DFT (r2SCAN) predicts that MnFe8Pd3 (Pmmm, #47) has a bulk elastic modulus of 165 GPa. PET-OMat-S (machine-learned potential) gives BaLaAlO4 (I4mm) a bulk elastic modulus of 131 GPa. LDA (VWN) predicts that CaHgGe (P4/nmm, #129) has a density of electronic states g(E) within roughly 0.2 eV on either side of the Fermi level of 0.308 states/eV per atom. DFT (PBEsol) gives Ga2NSb (P3m1, #156) a density of electronic states g(E) within roughly 0.4 eV on either side of the Fermi level of 0.296 states/eV per atom.